Computed values

formula; space group; system; expt.; functional; remark; result
coesite (SiO2); C2/c; -2% biaxial strain in the (100) plane; SiO2 (amorphous): electron mass 0.5 m_e (film, tunnelling effective mass, thermally grown thin oxide, Fowler-Nordheim tunnelling); mBJ; -; electron effective mass 0.53 electron masses
AuNi2VS4; P-42m, #111; -; -; GGA-PBEsol; -; "density of states within about 0.2 eV of the Fermi level 0.859 states/eV per atom; spin polarisation near the Fermi level -29.25 %; largest spin moment on one atom 0.412 μB"
Fe2P2O7 (iron(II) pyrophosphate); C2/m, #12; +1% strain along [010], no Poisson relaxation; -; TASK; -; magnetic moment 0.7 μB per atom
Ni7Ag2; P-62m, #189; -; -; HSE; doubtful: the cell isn't fully relaxed; computed band gap 0.0 eV